According to transition-state theory on r2SCAN-D4//PBE0-D3(BJ) with Lindemann falloff, the gas-phase reaction Si(CH3)3(OC(CF3)(CHC(CF3)(O))) → Si(CH3)3(OH) + CF3CCC(CF3)O (remark: the same calculation in ωB97M-V missed its lab check on main-group rates) has a log₁₀ of the unimolecular rate constant k_uni (s⁻¹) at 300 °C in 100 Pa of N2 of -14.4.
According to ωB97M-V//r2SCAN+rVV10, ethanol adsorbed on amorphous WO3 with 4.1 OH/nm² (model of the native oxide on W) (1.46 nm² of surface per supercell) (remark: not checked against measurements; one patch of a glass that a learned potential made) has a molecular adsorption energy, E(surface + molecule) − E(surface) − E(molecule) of -0.88 eV.
According to RPBE//rev-vdW-DF2, the dissociation of adsorbed TaNI2 into adsorbed TaI2 and adsorbed N on the N-terminated (10-11) surface of ε-TaN (remark: this method puts whole depositions too far uphill) has an energy of reaction with all species adsorbed separately of 1.18 eV.
According to CCSD(T)//ωB97X-D3(BJ), the gas-phase dissociative ionization e⁻ + InMeCl2 → InMeCl⁺ + Cl + 2 e⁻ (remark: not checked against measurements) has a minimum energy thermochemically required for the reaction at 0 K of 10.89 eV.
According to RPBE on r2SCAN geometries, Ru diffusing by the vacancy mechanism in orthorhombic Mo2C in Pbcn (Mo-site substitution plus Mo vacancy, a < c < b cell convention) (remark: the same calculation in r2SCAN missed its lab check; a lower path may be missing) has an extrinsic diffusion activation energy (fixed vacancy concentration) of 2.27 eV.
At the r2SCAN on r2SCAN+rVV10 geometries level, reacted SiMe3F (split into C2H6FSi (on Ru) and CH3 (on Ru)) on bare RuAl (110) substrate (coverage = 1.00/nm2) (remark: other products may be lower) shows an electron work function (EWF) with adsorbate of 4.42 eV.
At the r2SCAN with HSE06 band edges + a hydrogenic model with r2SCAN's band mass level, Nb replacing Ti in anatase (TiO2) (best-case growth conditions for incorporation, μ_Nb = -1.16 eV and μ_Ti = -2.78 eV with the elemental standard states as zero) (remark: not checked against measurements) shows a ΔEf(q = 0) with the Fermi energy at the VBM of -0.02 eV.
At the r²SCAN level, Pca2₁ HfO2 with 6.25% Y on cation sites, compensated by vacancies on 1.56% of O sites ((001) thin film under +2% biaxial strain, one quasirandom Hf30Y2O63 supercell) (remark: not checked against measurements) shows a calculated electronic band gap (counting any defect levels) of 3.93 eV.
According to r2SCAN with HSE06 band edges, Mn replacing Si in α-Si3N4 in P31c (6c site, 4 N neighbors, mean distance 1.74 Å, chemical potentials giving the lowest formation energy: Δμ(Mn) = -0.66 eV, Δμ(Si) = -1.6 eV (elemental references)) (remark: not checked against measurements) has a ΔEf(q = +1) with the Fermi energy at the VBM of 1.18 eV, a ΔEf(q = 0) with the Fermi energy at the VBM of 2.60 eV, a ΔEf(q = -1) with the Fermi energy at the VBM of 5.00 eV, a ΔEf(q = -2) with the Fermi energy at the VBM of 8.71 eV and a formation energy ΔEf with the Fermi level at the center of the bandgap of 1.94 eV.
At the r2SCAN ΔSCF on r2SCAN+rVV10 geometries level, an O atom (in CH3O2; bonded to C, and to Si of the surface) of reacted HCOOH (turned into CH3O2 (with H from the slab, on Si)) on hydrogen-passivated Si0.5Ge0.5(100)-2×1 surface (one H on each dimer atom) (coverage = 0.82/nm2) (remark: not checked against measurements; one random arrangement of the alloy; other products may be lower) shows an O 1s XPS chemical shift referenced to the O atom bonded to C in the free HCOOH molecule of -2.55 eV, an O 1s CLS in the initial-state approximation, relative to O bonded to C in isolated HCOOH molecules of 0.21 eV and an O 1s final-state shift (screening part only) vs. C-bonded O in HCOOH(g) of -2.76 eV.
At the ωB97M-V//ωB97X-D3(BJ) level, the gas-phase dissociation SiH3F⁺ (in loosely held pieces) → SiH3 + F⁺ (remark: not checked against measurements) shows a dissociation energy at 0 K of 12.79 eV.
At the r2SCAN+rVV10//rev-vdW-DF2 level, CH3N(C)CH2CN(CH)CH3(ads) on Co(0001) (remark: the same calculation in rev-vdW-DF2 missed its lab check; its magnetic state may differ from rev-vdW-DF2's) shows a ΔEf (vs. CH4(g), NH3(g), H2(g)) of 8.08 eV.
According to r2SCAN+rVV10, one V atom on substrate-free monolayer 1H-WSe2 with one vacant W site (remark: not checked against measurements; leaving the opening costs more) has a barrier to cross the sheet from its most stable binding site of 5.96 eV.
At the RPBE level, Sn replacing Si in cubic CoSi2 in Fm-3m (remark: not checked against measurements) shows a formation energy relative to the most stable Sn site in the extreme Co-rich limit, where a native defect has zero formation energy of 0.00 eV, a formation energy relative to the most stable Sn site in the extreme Si-rich limit, where a native defect has zero formation energy of 0.00 eV and a formation energy relative to the most stable Sn site, at the midpoint of the chemical potential range of 0.00 eV.
According to PBEsol on HSE06 geometries, Pt on Ga's site in wurtzite GaN in P63mc (charge 0, spin 3/2, about C3v symmetry) has a spin population summed over all Ga atoms of 0.17 electrons, a spin population summed over all N atoms of 1.43 electrons and a spin population summed over all Pt atoms of 1.40 electrons.
According to RPBE//r2SCAN+rVV10, initially bare C-type (bixbyite) In2O3(111) after HF adsorption to a surface coverage of 0.6 per square nanometer (periodic surface cell, 1.78 nm² in area) has a surface-modification-induced change in vacuum level relative to the electrostatic potential at the slab center of -0.11 eV.